DFT results

Al15Cu2Ga3La5 in I4mm
functional: DFT-r2SCAN
formation energy: -0.5 eV/atom